Simulation summary

Calculations on a Si atom (bonded to 3 O at 1.63 to 1.66 Å and 1 Si at 2.39 Å; 1.8 Å from the defect's centre; 0.1 Å into the amorphous SiO2 from the interface) at a Si vacancy (charge +1; spin moment 1 μB; 0.6 Å into the Si from the interface) in a stack of model 3 of the SiO2/Si(001) interface with HSE (remark: one small model of the interface; includes a wider rearrangement of the stack; atoms move off their sites; not converged with the cell's size) yield a Si IAO charge (ground state) of 1.48 e.

With HSE, we obtain for a Si atom (bonded to 4 O at 1.62 to 1.63 Å; 2.4 Å into the amorphous SiO2 from the Si0.75Ge0.25/SiO2 interface at the channel's lower face) in a stack of HfO2/SiO2/strained-Si0.75Ge0.25(001) stack (Si in-plane lattice parameter) (remark: one small model of the interface; the alloy is an ordered stand-in) a Si IAO charge (ground state) of 1.83 e.

With HSE, we obtain for a Si atom (bonded to 3 O at 1.62 to 1.63 Å and 1 Si at 2.50 Å; 1.3 Å from the defect's centre; 4.0 Å into the amorphous SiO2 from the interface) at an O vacancy (charge 0; 3.0 Å into the amorphous SiO2 from the interface) in a stack of amorphous InGaZnO4 capped with amorphous SiO2 (remark: one small model of the interface) a Si IAO charge (ground state) of 1.40 e.

With HSE, we obtain for a Si atom (bonded to 1 O at 1.59 Å and 2 Si at 2.29 to 2.31 Å; 0.0 Å from the defect's centre; 1.0 Å into the Si0.75Ge0.25 from the interface) at a Si dangling bond (backed by two Si and one O) (charge +1; 1.0 Å into the Si0.75Ge0.25 from the interface) in a stack of SiO2/Si0.75Ge0.25(001) strained to Si (remark: one small model of the interface; the alloy is an ordered stand-in) a Si IAO charge (ground state) of 0.89 e.

Calculations on a Si atom (bonded to 1 H at 1.48 Å, 1 N at 1.77 Å and 2 C at 1.89 to 1.90 Å; 0.7 Å into the 4H-SiC from the interface) in a stack of nitrided SiO2 on the (11-20) face of 4H-SiC with HSE (remark: one small model of the interface) yield a Si IAO charge (ground state) of 1.03 e.

With HSE, we obtain for a Si atom (bonded to 2 O at 1.62 to 1.68 Å and 2 N at 1.67 to 1.72 Å; 1.5 Å into the amorphous SiO2 from the SiO2/HfO2 interface nearest the channel's upper face) in a stack of HfO2/nitrided SiO2 on Si(001) (remark: one small model of the interface) a Si IAO charge (ground state) of 1.61 e.

With HSE, we obtain for a Si atom (bonded to 4 N at 1.72 to 1.75 Å; 3.4 Å into the amorphous Si3N4 from the interface) in a stack of Si3N4 layer on the (001) surface of silicon (remark: one small model of the interface) a Si IAO charge (ground state) of 1.46 e.